Task: estimate the PBE0-D3(BJ)/SMD//B3LYP-D4 with no outer waters result for the aqueous half-reaction [SbF4(OH)2]⁻ + 2 H⁺ + 2 e⁻ ⇌ [SbF4(H2O)]⁻ + H2O (remark: the same calculation in ωB97M-V/SMD missed its lab check; the method's mean absolute error on like measurements is 0.38 V).
Answer: E°_red (vs. SHE) 0.51 V

Q: What does r2SCAN-D4/SMD//B3LYP-D4 with no outer waters and a literature proton hydration energy give for the aqueous half-reaction [VO2F(OH)]⁻ + H2O + e⁻ ⇌ [VOF(OH)3]²⁻ (remark: the same calculation in ωB97M-V/SMD missed its lab check; the method's mean absolute error on like measurements is 0.26 V)?
A: The E°_red (vs. SHE) is -0.97 V.

Q: What does r2SCAN-D4/SMD//B3LYP-D4 with no outer waters and a literature proton hydration energy give for the aqueous half-reaction [NiCl4(H2O)2]⁻ + e⁻ ⇌ [NiCl4(H2O)2]²⁻ (remark: the same calculation in ωB97M-V/SMD missed its lab check; the method's mean absolute error on like measurements is 0.26 V; a species may have a lower form)?
A: The E°_red (vs. SHE) is 1.05 V.

Q: What does LC-ωPBE-D3(BJ)/SMD//B3LYP-D4 with no outer waters give for the [TiOCl₂(OH)(H₂O)₂]⁻ + H⁺ + e⁻ ⇌ [TiCl₂(OH)₂(H₂O)₂]⁻ couple in water (remark: the same calculation in ωB97M-V/SMD missed its lab check; the method's mean absolute error on like measurements is 0.44 V)?
A: The E°_red (vs. SHE) is -0.05 V.

Task: estimate the ωB97M-V/SMD//B3LYP-D4 with 12 explicit outer waters result for the [TiOCl₂(H₂O)₃]/[TiCl₂(OH)₂(H₂O)₂]⁻ redox pair in water (remark: the method's mean absolute error on like measurements is 0.19 V).
Answer: E°_red (vs. SHE) -0.29 V

Q: What does ωB97M-V/SMD//B3LYP-D4 with 12 explicit outer waters give for the [TiF(OH)(H₂O)₄]²⁺/[TiF(OH)(H₂O)₄]⁺ couple in aqueous solution (remark: the method's mean absolute error on like measurements is 0.19 V; a structure keeps a stray imaginary mode)?
A: The E°_red (vs. SHE) is 0.25 V.

Task: estimate the r2SCAN-D4/SMD//B3LYP-D4 with no outer waters and a literature proton hydration energy result for the half-reaction [TiOCl₃(H₂O)₂]⁻(aq) + e⁻ ⇌ [TiCl₃(OH)₂(H₂O)]²⁻(aq) (remark: the same calculation in ωB97M-V/SMD missed its lab check; the method's mean absolute error on like measurements is 0.26 V).
Answer: E°_red (vs. SHE) -1.18 V

Q: What does DLPNO-CCSD(T)/CBS//B3LYP-D4 plus ωB97M-V/SMD solvation with no outer waters give for the half-cell reaction [GeF₃(OH)₂]⁻ + 2 H⁺ + 2 e⁻ ⇌ [GeF₃]⁻ + 2 H₂O (aqueous) (remark: the same calculation in ωB97M-V/SMD missed its lab check; the method's mean absolute error on like measurements is 0.29 V)?
A: The E°_red (vs. SHE) is -0.01 V.

Task: estimate the ωB97M-V/SMD//B3LYP-D4 with no outer waters and a literature proton hydration energy result for the aqueous half-reaction [Cu(C5HF6O2)(H2O)4]⁺ + e⁻ ⇌ [Cu(C5HF6O2)(H2O)2] + 2 H2O (ligand, in any protonation state: hexafluoroacetylacetonate) (remark: this method missed its lab check; the method's mean absolute error on like measurements is 0.49 V).
Answer: E°_red (vs. SHE) 0.47 V

Q: What does ωB97M-V/SMD//B3LYP-D4 with no outer waters give for the aqueous half-reaction [TiF3(OH)2]⁻ + H2O + H⁺ + e⁻ ⇌ [TiF3(OH)(H2O)2]⁻ (remark: this method missed its lab check; the method's mean absolute error on like measurements is 0.49 V)?
A: The E°_red (vs. SHE) is -0.38 V.

Task: estimate the r2SCAN-D4/SMD//B3LYP-D4 with 12 explicit outer waters result for the aqueous half-reaction [WOF₅(OH)]²⁻ + e⁻ → [WOF₅(OH)]³⁻ (remark: the method's mean absolute error on like measurements is 0.30 V).
Answer: E°_red (vs. SHE) -1.42 V

Q: What does PBE0-D3(BJ)/SMD//B3LYP-D4 with no outer waters give for the [VF₅(OH)]⁻ + H⁺ + e⁻ ⇌ [VF₅(H₂O)]⁻ couple in water (remark: the same calculation in ωB97M-V/SMD missed its lab check; the method's mean absolute error on like measurements is 0.38 V)?
A: The E°_red (vs. SHE) is 1.84 V.

Task: estimate the LC-ωPBE-D3(BJ)/SMD//B3LYP-D4 with no outer waters result for the [MoOF(OH)₃(H₂O)]⁻ + H⁺ + e⁻ ⇌ [MoF(OH)₄(H₂O)]⁻ couple in water (remark: the same calculation in ωB97M-V/SMD missed its lab check; the method's mean absolute error on like measurements is 0.44 V).
Answer: E°_red (vs. SHE) -0.42 V

Q: What does ωB97M-V/SMD//B3LYP-D4 with no outer waters give for the [TiOCl₃(H₂O)₂]⁻ + H⁺ + e⁻ ⇌ [TiCl₃(OH)(H₂O)₂]⁻ couple in water (remark: this method missed its lab check; the method's mean absolute error on like measurements is 0.49 V)?
A: The E°_red (vs. SHE) is 0.14 V.

Task: estimate the ωB97M-V/SMD//B3LYP-D4 with 12 explicit outer waters result for the aqueous half-reaction [Ru(NH3)6(H2O)]⁴⁺ + e⁻ ⇌ [Ru(NH3)6]³⁺ + H2O (remark: the method's mean absolute error on like measurements is 0.19 V).
Answer: E°_red (vs. SHE) 1.92 V

Q: What does PBE0-D3(BJ)/SMD//B3LYP-D4 with no outer waters give for the aqueous half-reaction [GeCl2(OH)3]⁻ + 2 H⁺ + 2 e⁻ ⇌ [GeCl2(OH)]⁻ + 2 H2O (remark: the same calculation in ωB97M-V/SMD missed its lab check; the method's mean absolute error on like measurements is 0.38 V)?
A: The E°_red (vs. SHE) is 0.00 V.

Q: What does r2SCAN-D4/SMD//B3LYP-D4 with 12 explicit outer waters give for the aqueous half-reaction [Ni(NH3)6]³⁺ + e⁻ ⇌ [Ni(NH3)6]²⁺ (remark: the method's mean absolute error on like measurements is 0.30 V)?
A: The E°_red (vs. SHE) is 0.88 V.

Task: estimate the r2SCAN-D4/SMD//B3LYP-D4 with no outer waters and a literature proton hydration energy result for the aqueous half-reaction [PtCl(OH)₃(H₂O)₂] + 2 e⁻ ⇌ [PtCl(OH)₃]²⁻ + 2 H₂O (remark: the same calculation in ωB97M-V/SMD missed its lab check; the method's mean absolute error on like measurements is 0.26 V).
Answer: E°_red (vs. SHE) 0.28 V